DFT results

- La₄Zn₃Si₅ [P6̄m2, no. 187], indium-for-zinc substitution (site 2 of 2), on 1 of 9 sublattice sites: DFT (PBEsol) (remark: doubtful) substitution energy 0.31 eV
- Ti₃Sn [Pm3̄m, no. 221], arsenic-for-tin substitution, on 1 of 8 sublattice sites: BEEF-vdW substitution energy -0.70 eV
- Sr₂PtPd₃Ga₄ [P4̄m2, no. 115], silicon-for-gallium substitution (site 1 of 3), on 1 of 16 sublattice sites: DFT (r2SCAN) substitution energy 0.13 eV
- ordered Cd₀.₅Hg₀.₅S [I4̄2d, no. 122], indium-for-cadmium substitution, on 1 of 8 sublattice sites: r2SCAN+SOC (remark: doubtful: it includes the strain energy of another functional's geometry) substitution energy 0.47 eV
- CN₅H₄Cl [Cc, no. 9], tellurium-for-chlorine substitution, on 1 of 4 sublattice sites: DFT (PBEsol) substitution energy 3.29 eV
- LiO₂Cl, bromine-for-chlorine substitution in a sheet, on 1 of 8 sublattice sites: PET-OMat-S (machine-learned potential) substitution energy 0.32 eV
- CoPtPdCu [P4mm], Ni substituting for Co, 1 in 8: DFT (PBEsol) substitution energy 0.02 eV
- HfTa₂NbC₄ [Pmm2, no. 25], zirconium-for-tantalum substitution (site 2 of 2), on 1 of 8 sublattice sites: hybrid DFT (HSE06) substitution energy -0.67 eV